Task: estimate the HSE06 (relaxed in HSE06) result for O vacancy in a-InGaZnO4 (168-atom sample no. 8, Fermi level at the conduction band minimum, against ½O2) (remark: a learned potential made the glass; not checked against measurements; corrected for the glass's own relaxation; a lower path may be missing).
Answer: E_f + E_m (lowest formation energy, long-range migration barrier), q = +2 3.70 eV